Computed values

| Formula | Space group | Case | Method | Remark | Result |
|---|---|---|---|---|---|
| Sr2Pt4NiGe3 | #115 | neutral Ni antisite on the Pt site (site 3 of 3), 30-atom cell, from the pure elements | DFT-r2SCAN | - | formation enthalpy 1.05 eV |
| KCuFCl2 | #140 | - | DFT-HSE06 | - | mean density of states in a window of roughly ±0.4 eV centred on EF 0.150 states/eV per atom |
| Ti3NbAl6Pt6 | Pmm2 | - | PET-OMAD-S (machine-learned potential) | - | G_Hill 75.85 GPa; modulus of elasticity (Hill average) 196.5 GPa; maximum zone-centre vibrational frequency of the computational cell 362.3 cm⁻¹; Nb2Al3Pt3–Ti2Al3Pt3 mixing energy (Pmmn endmembers as reference) -10.04 meV atom⁻¹; νH 0.295; longitudinal sound velocity vl (polycrystalline) 4.929 km s⁻¹ |
| Cd3Zn2Se2Te3 | #8 | Cd-site Au (next to 4 Se), 1 in 9 | DFT-r2SCAN | - | a-axis lattice constant 7.585 angstrom; lattice constant b 4.378 angstrom; c lattice constant 18.05 angstrom; average nearest-neighbor distance at the 4-coordinate dopant site 2.608 angstrom; ΔV/V (per-atom volumes) -0.965 % |
| RhCo3Ni2Al6 | Fmmm | Ag substituting for Ni, 1 in 4 | r2SCAN+rVV10 | - | mean density of states in a window of roughly ±0.4 eV centred on EF 0.284 states/eV per atom; spin polarization near EF 21.47 %; total spin magnetic moment of the cell 6.401 μB; highest spin magnetic moment among all atomic sites 1.200 μB |
| Sr3AsSb | Pmmn | - | DFT-PBEsol | - | incompressibility 35 GPa |
| HfPtGe | #157 | Pt-site Co, 1 in 9 | DFT-PBEsol | doubtful: the cells may differ in a second way, such as a distortion that only some of them made, so their differences needn't come from the stated change | mean density of states in a window of roughly ±0.4 eV centred on EF 0.448 states/eV per atom |
| TiB (110) surface | #62 | 8.1 Å film | DFT (LDA) | doubtful: it includes the strain energy of another functional's geometry | surface energy 3.59 J m⁻² |